M05 predicts that GeSi2 (I-4m2) has a computed energy gap of 1.98 eV.
r2SCAN gives PdCuBiO (P4/nmm) a ΔHf of -0.31 eV/atom.
PBEsol gives HfV2Al4 (I4/mmm) a single-crystal elastic constant C33 of 269.9 GPa, a single-crystal elastic constant C44 of 100.5 GPa, a Poisson's ratio νH in the Hill approximation of 0.222, a polycrystalline P-wave velocity of 6.651 km s⁻¹, a vt (polycrystal) of 3.977 km s⁻¹ and a Debye temperature from elastic constants of 526.9 K.
PET-OMat-S (machine-learned potential) gives Mg6TeS5 (P31m) a G_VRH of 17.57 GPa, an E_Hill of 47.15 GPa, a frequency of the highest optical mode at Γ in the computed cell of 344.3 cm^-1, a mixing energy relative to MgTe and MgS in the P63mc structure of 16.58 meV atom⁻¹, a Poisson's ratio νH in the Hill approximation of 0.342 and a polycrystalline P-wave velocity of 5.483 km s⁻¹.
r2SCAN predicts that palmierite-type Ba₃Nb₂O₈ (remark: doubtful: two programs disagree under PBEsol) has a shortest Ba nearest-neighbour distance of 2.571 angstrom.
rVV10 predicts that HfSnS₃Te (P3m1) has a lowest zone-center optical phonon frequency (negative if imaginary) of 15.62 cm^-1.
PBEsol gives ordered Al₀.₇₅In₀.₂₅As (P4̄3m) (at 1.5 GPa) a lowest zone-center optical phonon frequency (negative if imaginary) of 62.48 cm^-1, a mean clamped-ion dielectric constant of 10.38, a long-wavelength refractive index n∞ averaged over polarisation directions of 3.222 and a birefringence (ne − no) of 0.000.
r2SCAN predicts that NiAgCu2 (P2/m) has an electronic DOS in a window of about ±0.2 eV centered on the Fermi energy of 0.508 states/eV per atom, a mean carrier speed at the Fermi energy of 5.025 10⁵ m/s, a direction-averaged ωp of 5.873 eV and a ρ × λ (directional average) of 8.964 10⁻¹⁶ Ω m².
PBEsol predicts that CaHfNi₂ (P4/mmm) has a ΔHf of -0.29 eV/atom.
BEEF-vdW predicts that Y₄AsP₂Se (P2/m) has an average volume per atom of 23.6 A^3/atom.
r²SCAN-L predicts that CsLi₂F₃ (I4/mmm) has an average volume per atom of 13.3 A^3/atom.
LDA predicts that CaZn2GaAl (Imm2) (on the lattice of LaZn2GaAl) has an electronic DOS in a window of about ±0.2 eV centered on the Fermi energy of 0.310 states/eV per atom.
PBEsol predicts that SnTiF₆ (Fm3̄m) has a ΔHf of -2.99 eV/atom.
HSE06 gives Hf4PdIn (P2/m) an electronic DOS in a window of about ±0.4 eV centered on the Fermi energy of 0.525 states/eV per atom.
PBEsol gives Hf₄AlC₂As (P6̄m2) (on the lattice of Hf4SnC2As) an electronic DOS in a window of about ±0.2 eV centered on the Fermi energy of 0.428 states/eV per atom.
LDA predicts that TiTaC₂ (P3̄m1) has an average volume per atom of 10.3 A^3/atom.
PBEsol gives CaSe2 (C2/c) an average volume per atom of 24.8 A^3/atom.
PBEsol gives Cd₂Hg₂ZnSe₅ (R3m) (+2.4% biaxial strain in the (10-10) plane) an average volume per atom of 27.8 A^3/atom.
r2SCAN predicts that DyIrSi₃ (I4mm) has a ΔHf of -0.84 eV/atom.
PET-OMAD-S (machine-learned potential) gives CuInBi (P63mc) (remark: without LO-TO splitting) a highest optical phonon frequency at Γ of 149 cm^-1.
PBEsol predicts that Cu2ScInS3Te (P1) has a ΔHf of -0.73 eV/atom.
HSEsol predicts that ZrTiTa₂Si₂ (I4mm) has an electronic DOS in a window of about ±0.4 eV centered on the Fermi energy of 0.406 states/eV per atom and a frequency of the highest optical mode at Γ in the computed cell of 410.0 cm^-1.
MACE-MPA-0 (machine-learned potential) predicts that Mg₃SnO (Pm3̄m) (on the lattice of Mg3GeO) has a lowest zone-center optical phonon frequency (negative if imaginary) of 164.2 cm^-1.
PBEsol predicts that Hf2Zr2Co4ZnCd (C2) has a computed energy gap of 0.00 eV.